DFT results

| Crystal | System | Theory | Remark | Result |
|---|---|---|---|---|
| clean Si(001)-2×1 | band of the Si-H stretch of SiH bonded to two Cl and Si (one mode per cell) at the reacting site after the step SiH2Cl2(g) → SiHCl2* + H* (at the two atoms of one dimer (bare Si and bare Si)), 2.4 nm² cell | rev-vdW-DF2 | the product may have lower forms | band position (harmonic approximation) 2125 cm-1 |
| α-cristobalite SiO2(101) with 4.9 single silanols per nm² | band of the rock of CH3 bonded to C (the lower in wavenumber of 2 such; 2 modes per cell) at the reacting site after the step O-H* + Hf(MeCp)2Me(OMe) → O-Hf(MeCp)2(OMe)* + CH4, 1.6 nm² cell | rev-vdW-DF2 | such values missed their lab check in r2SCAN+rVV10; the product may have lower forms | intensity-weighted band centre (harmonic) 963 cm-1 |